Within r2SCAN+rVV10, Y3AsS3 (space group Pm-3m) is found to have a density of 4.19 g/cm³, an energy above competing phases of 142 meV/atom and a cohesive energy of 5.73 eV/atom.
A (121)-oriented surface of HfZr2S (space group P4_2/n) was studied in DFT-r2SCAN, where its work function equals 3.42 eV.